formula, symmetry, system, functional, remark, result
amorphous In-Ga-Zn oxide (In:Ga:Zn = 2:1:1), -, "In atom (bonded to 5 O; to 6 O without the defect; 2.95 Å from the defect) at interstitial H (charge +1; as a hydroxyl; nearest metals Ga at 2.5 Å, In at 2.7 Å, In at 3.0 Å, In at 3.3 Å and Zn at 3.5 Å)", r²SCAN, "such values missed their lab check, which had only other elements; a learned potential made the glass", quadrupole coupling C_Q of ¹¹⁵In 300 MHz; field-gradient asymmetry η 0.40
"single W atom on free-standing graphene with a divacancy, 4 rim atoms replaced by N and O in turn", -, -, r²SCAN+rVV10, this method missed its lab check; a lower state that displaces an atom of the sheet isn't counted, "binding energy (at its deepest site, against the free atom, positive if bound) 5.66 eV; energy relative to bulk W (at its deepest site) 2.70 eV; energy relative to an adatom on the pristine sheet (at its deepest site) -5.07 eV"
clean Mo(110) surface, -, "reaction Mo(CO)6 → Mo(CO)5* + CO* at a full inhibitor layer of 1-hexyne (bound by BuCCH → C6H9* + ½ H2; 5.9 per nm²), 1.54 nm² cell", rev-vdW-DF2//r²SCAN+rVV10, "not checked against measurements; from a constrained structure, not a true saddle", "transition-state energy (relative to the separated reactants) 5.65 eV; activation barrier (from the adsorbed state) 5.92 eV; shift of the transition-state energy by the inhibitor (inhibited less uninhibited surface, each at its best site) 10.27 eV"
cubic boron monoarsenide, -, Ga_{B}, HSE06, -, "distance from the Ga atom to its nearest neighbour, As (charge 0) 2.28 Å; displacement of the Ga atom from the lattice site (charge 0) 0.02 Å"
gas-phase reaction ZnCl(NHiPr) → ZnHCl + HN=CMe2, -, -, ωB97M(2)//PBE0-D3(BJ), not checked against measurements, activation enthalpy at 298 K (one step) 164.6 kJ/mol
"Cu_4 on low-temperature (α) cristobalite SiO2(101), 4.9 Cl·nm⁻²", -, "lowest form found, unreacted with the surface", HSE06+D3(BJ)//r²SCAN+rVV10, the same calculation in r2SCAN+rVV10 missed its lab check; rests on an intact structure that is metastable against reacting with the surface; the flat form isn't level, binding energy per atom against isolated adatoms (positive if bound) 1.37 eV; binding energy per atom against free atoms (positive if bound) 1.65 eV; energy to split into adsorbed clusters of 2 and 2 atoms 1.33 eV
Σ3 (11-1)/(-1-15)[1-10] asymmetric tilt grain boundary in L12 Al3Sc, -, -, RPBE, not checked against measurements, grain boundary energy 0.710 J/m²
polar Pca21 HfO2 containing 12.5 Y atoms per 100 cation sites and 3.12 compensating vacancies per 100 O sites (dopants successively filling adjacent cation sheets normal to [001]), -, "stress-free, Hf28Y4O62 cell, single domain, axis 1 the long one and 3 along the polarization as counted from fluorite", r²SCAN, not checked against measurements; a more distorted form of the stress-free polar phase is lower, elastic constant C11 357 GPa; elastic constant C22 389 GPa; elastic constant C33 389 GPa; elastic constant C23 131 GPa; elastic constant C13 108 GPa; elastic constant C12 142 GPa
platinum adatom on a free-standing trigonal-prismatic (2H) MoS2 monolayer, -, -, HSE06, such values missed their lab check, transition level above valence band (0/-1) 2.57 eV; transition level below conduction band (0/-1) -0.34 eV; transition level relative to the vacuum level (0/-1) -3.81 eV
gaseous Ga(CF3)3, -, name: tris(trifluoromethyl)gallium, binary-encounter-Bethe (BEB) theory on Hartree-Fock orbitals with an ωB97M-V threshold, not checked against measurements, "electron-impact ionization rate coefficient (Maxwellian electrons, kT = 2 eV) 5.2e-17 m³/s; electron-impact ionization rate coefficient (Maxwellian electrons, kT = 3 eV) 6.1e-16 m³/s; electron-impact ionization rate coefficient (Maxwellian electrons, kT = 5 eV) 6.1e-15 m³/s; electron-impact ionization rate coefficient (Maxwellian electrons, kT = 10 eV) 5.1e-14 m³/s"
zirconium monosilicide (ZrSi), No. 63, 0.2 at.% excess Zr, r²SCAN + transition-state theory with r²SCAN vibrations, this method missed its lab check on diffusion in compounds; a lower path may exist, Arrhenius activation energy at 300 °C of the net-transport (not tracer) diffusivity of whole formula units (along c) 2.56 eV; log10 of the net-transport (not tracer) diffusivity of whole formula units in cm²/s at 100 °C (along c) -38.2; log10 of the net-transport (not tracer) diffusivity of whole formula units in cm²/s at 300 °C (along c) -26.0; log10 of the net-transport (not tracer) diffusivity of whole formula units in cm²/s at 400 °C (along c) -22.7; prefactor of the net-transport (not tracer) diffusivity of whole formula units (along c) 0.0003 cm²/s; activation volume of the net-transport (not tracer) diffusivity of whole formula units (along c) 0.31 atomic volumes
"amorphous mixed oxide of indium, gallium and zinc in the atomic proportions 2:2:1", -, "O atom (of a hydroxyl; neighbours Ga at 1.91 Å (which has 5 O), Zn at 2.08 Å (5 O); H at 0.971 Å; 0.97 Å from the defect) at interstitial H (charge +1; as a hydroxyl; nearest metals Ga at 2.4 Å, Zn at 2.5 Å, Ga at 2.5 Å, Ga at 2.8 Å and In at 2.9 Å), 1 eV broadening, energy scale calibrated to ZnO's measured peak", r²SCAN with half a core hole, such values missed their lab check; a learned potential made the glass; includes a lasting rearrangement of the glass, onset of the O K-edge absorption (where the cross-section reaches 0.25 Mb) 533.97 eV; centroid of the O K-edge absorption (over 528 to 548 eV) 540.48 eV; peak energy of the O K-edge absorption (1st of 4 peaks) 537.5 eV; peak energy of the O K-edge absorption (2nd of 4 peaks) 540.7 eV; peak energy of the O K-edge absorption (3rd of 4 peaks) 542.8 eV; peak energy of the O K-edge absorption (4th of 4 peaks) 546.8 eV